Calculated properties

According to r²SCAN, WPtAl [#119] has a mean density of states in a window of roughly ±0.4 eV centred on E_F of 0.443 states/eV per atom.

According to GGA-PBEsol, a neutral Sn-on-Sc antisite in Sc3Cu4Sn2 [P31m] (27-atom cell) has a mean density of states in a window of roughly ±0.4 eV centred on E_F of 0.545 states/eV per atom.

According to N12, an Au_{Ag} center in Ca3Pd2Ag [#123] (1 of 4 replaced) has a mean density of states in a window of roughly ±0.4 eV centred on E_F of 0.420 states/eV per atom.

At the r²SCAN level, Mg15CuSi8 [#8] shows a mean density of states in a window of roughly ±0.4 eV centred on E_F of 0.216 states/eV per atom.

According to rSCAN, Ni5Pd3B4 [Cm] has a mean density of states in a window of roughly ±0.4 eV centred on E_F of 0.425 states/eV per atom.

At the r²SCAN+SOC level, Ta6CoSn2 [#157] shows a mean density of states in a window of roughly ±0.4 eV centred on E_F of 0.567 states/eV per atom.

At the r²SCAN level, Al substituting for Mn in AlB2-type MnB2 [P6/mmm] (1 in 8) (remark: not the ground state) shows a mean density of states in a window of roughly ±0.4 eV centred on E_F of 0.356 states/eV per atom, a DOS spin polarization near E_F of 50.41 % and a max. atomic spin moment m_s of 3.158 μ_B.

At the SOGGA level, TiWNiCu [#99] (remark: doubtful: the average over energy may be far from the value at the Fermi level itself, and can even change the other way) shows a mean density of states in a window of roughly ±0.4 eV centred on E_F of 0.930 states/eV per atom.

At the GGA-PBEsol level, a Zn_{Ag} center (site 6 of 7) in Pd5Ag7Sn3Sb [#6] (1 of 14 replaced) shows a mean density of states in a window of roughly ±0.4 eV centred on E_F of 0.377 states/eV per atom.

At the GGA-PBEsol level, a neutral P vacancy in In2GaP2As [P-3m1] (24-atom cell) shows a mean density of states in a window of roughly ±0.4 eV centred on E_F of 0.377 states/eV per atom.

According to GGA-PBEsol, O substituting for B in tetragonal Fe2B [I4/mcm] (25% O) has a mean density of states in a window of roughly ±0.4 eV centred on E_F of 0.796 states/eV per atom, a DOS spin polarization near E_F of -34.26 %, a total magnetic moment per cell of 16.63 μ_B and a max. atomic spin moment m_s of 2.104 μ_B.

At the r²SCAN level, a N_{C} center in Nb4AuSiC2 [#187] (1 of 8 replaced) shows a mean density of states in a window of roughly ±0.4 eV centred on E_F of 0.460 states/eV per atom.

At the optB88-vdW level, a Cl_{O} center in SrLa2AlO [#10] (1 of 6 replaced) shows a mean density of states in a window of roughly ±0.4 eV centred on E_F of 0.616 states/eV per atom.

At the OFR2 level, Pt6CuIn [#123] (remark: doubtful: the average over energy may be far from the value at the Fermi level itself, and can even change the other way) shows a mean density of states in a window of roughly ±0.4 eV centred on E_F of 0.833 states/eV per atom.

According to BEEF-vdW, a Pd_{Pt}^0 center (site 2 of 5) in MnPt14Pd [#123] (supercell of 32 atoms) has a mean density of states in a window of roughly ±0.4 eV centred on E_F of 1.351 states/eV per atom, a DOS spin polarization near E_F of 5.89 %, a total magnetic moment per cell of 10.79 μ_B and a max. atomic spin moment m_s of 3.858 μ_B.

According to optB88-vdW, a Zn_{In} center (site 1 of 2) in In3Te4 [#166] (1 of 12 replaced) (remark: doubtful) has a mean density of states in a window of roughly ±0.4 eV centred on E_F of 0.268 states/eV per atom.